Within r²SCAN, the (11-1) surface of BiInS2 (P21/m) is found to have an ionization energy of 5.10 eV.
In the lab, CuSbS2 (Pnma) shows an ionisation energy of 4.98 eV (thermally treated, after in vacuo surface cleaning, residual Na and oxide, XPS). Within r²SCAN, orthorhombic copper antimony disulfide(001) (Pnma) is found to have an ionization energy of 4.88 eV.
olivine LiInGeO₄(010) was studied in r²SCAN, where its ionization energy equals 6.78 eV.
Within r²SCAN, the (010) surface of BaZn2O3 (Cmc21) is found to have an ionization energy of 4.75 eV.
The (011) surface of Ba2Ge2Se5 (Pnma) was studied in r²SCAN+rVV10, where its ionization energy equals 4.50 eV.
orthorhombic Y₂Te₂S(001) (Fddd) was studied in r²SCAN+rVV10, where its ionization energy equals 5.29 eV.
Within r²SCAN, the (010) surface of PbGeS2 (P21/c) is found to have an ionization energy of 4.91 eV.
Within r²SCAN, monoclinic AgZnGaS₃(010) (Cm) is found to have an ionization energy of 6.12 eV.
tetragonal dicalcium manganate(001) (I4₁/acd) was studied in r²SCAN, where its ionization energy equals 4.27 eV.
Within r²SCAN+rVV10, monoclinic Ag₂HgGeTe₂Se₂(100) (C2) is found to have an ionization energy of 5.09 eV.
Within r²SCAN, monoclinic Ba₂Nb₂O₇(110) (C2/m) is found to have an ionization energy of 6.31 eV.
monoclinic Cs₃YTe₃(111̄) (C2/m) was studied in r²SCAN, where its ionization energy equals 3.97 eV.
Within r²SCAN+rVV10, the (110) surface of MgHgSe2 (I-42d) is found to have an ionization energy of 6.09 eV.
Within r²SCAN+rVV10, BiI3-type vanadium(III) bromide(0001) is found to have an ionization energy of 6.42 eV.
Within r²SCAN, orthorhombic cesium triborate(011) (P2₁2₁2₁) is found to have an ionization energy of 4.76 eV.
monoclinic barium magnesium pyrophosphate(100) (P2₁/c) was studied in r²SCAN, where its ionization energy equals 5.74 eV.